Simulation summary

We ran r2SCAN meta-GGA on Zr5Al2Te2 in Cmce, #64 and found that its unscreened plasma energy of free electrons is 1.70 eV, its least unscreened plasma energy over polarisations is 1.48 eV, its lowest plasmon is 17.23 eV, its sunlight absorbed by an opaque piece is 48 %, its daylight through a 10 nm film is 31 % and its width of hyperbolic range is 0.00 eV.

We ran r2SCAN meta-GGA on ZrV6Ge6 in P6/mmm, #191 and found that its unscreened plasma energy of free electrons is 2.42 eV, its least unscreened plasma energy over polarisations is 2.18 eV, its lowest plasmon is 19.34 eV, its sunlight absorbed by an opaque piece is 46 %, its daylight through a 10 nm film is 25 % and its width of hyperbolic range is 0.00 eV.

We ran r2SCAN meta-GGA on Mg3Zn2Ga4 in C2/m, #12 and found that its unscreened plasma energy of free electrons is 6.27 eV, its least unscreened plasma energy over polarisations is 5.63 eV, its lowest plasmon is 13.24 eV, its plasmonic quality −ε1/ε2 at 633 nm is 0.14, its sunlight absorbed by an opaque piece is 29 % and its daylight through a 10 nm film is 8 %.

We ran r2SCAN meta-GGA on Ca3Y4S8 in C2/m, #12 and found that its unscreened plasma energy of free electrons is 3.51 eV, its least unscreened plasma energy over polarisations is 3.23 eV, its lowest plasmon is 1.66 eV, its width of clear window above plasmon is 2.09 eV, its sunlight absorbed by an opaque piece is 65 % and its daylight through a 10 nm film is 93 %.

When Mg2Pd9Te in P4/mmm, #123 is calculated with r2SCAN meta-GGA, the unscreened plasma energy of free electrons is 3.64 eV, the least unscreened plasma energy over polarisations is 3.52 eV, the plasmonic quality −ε1/ε2 at 633 nm is 0.20, the sunlight absorbed by an opaque piece is 36 %, the daylight through a 10 nm film is 20 % and the width of hyperbolic range is 0.00 eV.

When Rh2IrPt2 in Immm, #71 is calculated with r2SCAN meta-GGA, the unscreened plasma energy of free electrons is 7.43 eV, the least unscreened plasma energy over polarisations is 6.79 eV, the plasmonic quality −ε1/ε2 at 633 nm is 1.1, the sunlight absorbed by an opaque piece is 17 %, the daylight through a 10 nm film is 11 % and the width of hyperbolic range is 0.00 eV.

We ran r2SCAN meta-GGA on Fe3GaSn2 in P6/mmm, #191 and found that its unscreened plasma energy of free electrons is 2.54 eV, its least unscreened plasma energy over polarisations is 1.89 eV, its lowest plasmon is 16.02 eV, its sunlight absorbed by an opaque piece is 48 %, its daylight through a 10 nm film is 20 % and its width of hyperbolic range is 0.00 eV.

We ran r2SCAN meta-GGA on PtAuZn6 in R-3m, #166 and found that its unscreened plasma energy of free electrons is 8.64 eV, its least unscreened plasma energy over polarisations is 8.51 eV, its lowest plasmon is 13.18 eV, its plasmonic quality −ε1/ε2 at 633 nm is 0.58, its sunlight absorbed by an opaque piece is 25 % and its daylight through a 10 nm film is 23 %.

We ran r2SCAN meta-GGA on Ni5PtSn2 in I4/mmm, #139 and found that its unscreened plasma energy of free electrons is 1.85 eV, its lowest plasmon is 16.08 eV, its plasmonic quality −ε1/ε2 at 633 nm is 0.50, its sunlight absorbed by an opaque piece is 35 %, its daylight through a 10 nm film is 23 % and its width of hyperbolic range is 0.00 eV.

When YNiAuIn in F-43m, #216 is calculated with r2SCAN meta-GGA, the unscreened plasma energy of free electrons is 5.56 eV, the lowest plasmon is 12.76 eV, the plasmonic quality −ε1/ε2 at 633 nm is 0.71, the sunlight absorbed by an opaque piece is 35 %, the daylight through a 10 nm film is 40 % and the mean interband ε2 from 800 to 2500 nm is 33.

We ran r2SCAN meta-GGA on Y3Pd2Ge3 in Cmcm, #63 and found that its unscreened plasma energy of free electrons is 2.66 eV, its least unscreened plasma energy over polarisations is 1.70 eV, its lowest plasmon is 14.96 eV, its sunlight absorbed by an opaque piece is 51 %, its daylight through a 10 nm film is 31 % and its width of hyperbolic range is 0.00 eV.

When TaMoCo4 in F-43m is calculated with r2SCAN meta-GGA, the unscreened plasma energy of free electrons is 3.33 eV, the lowest plasmon is 17.65 eV, the plasmonic quality −ε1/ε2 at 633 nm is 0.00, the sunlight absorbed by an opaque piece is 36 %, the daylight through a 10 nm film is 16 % and the mean interband ε2 from 800 to 2500 nm is 67.

We ran r2SCAN meta-GGA on Sr2Pd6GaGe in C2/m and found that its unscreened plasma energy of free electrons is 3.47 eV, its least unscreened plasma energy over polarisations is 3.17 eV, its lowest plasmon is 9.63 eV, its sunlight absorbed by an opaque piece is 45 %, its daylight through a 10 nm film is 27 % and its width of hyperbolic range is 0.00 eV.

When Au3Ga in Imm2, #44 is calculated with r2SCAN meta-GGA, the unscreened plasma energy of free electrons is 7.25 eV, the least unscreened plasma energy over polarisations is 7.05 eV, the plasmonic quality −ε1/ε2 at 633 nm is 1.2, the sunlight absorbed by an opaque piece is 25 %, the daylight through a 10 nm film is 30 % and the width of hyperbolic range is 0.00 eV.

We ran r2SCAN meta-GGA on YIrB in P-6m2, #187 and found that its unscreened plasma energy of free electrons is 5.60 eV, its least unscreened plasma energy over polarisations is 4.06 eV, its lowest plasmon is 9.78 eV, its sunlight absorbed by an opaque piece is 45 %, its daylight through a 10 nm film is 36 % and its width of hyperbolic range is 0.00 eV.

When PdCuZnIn in F-43m, #216 is calculated with r2SCAN meta-GGA, the unscreened plasma energy of free electrons is 8.80 eV, the lowest plasmon is 12.35 eV, the plasmonic quality −ε1/ε2 at 633 nm is 4.7, the sunlight absorbed by an opaque piece is 23 %, the daylight through a 10 nm film is 57 % and the mean interband ε2 from 800 to 2500 nm is 0.83.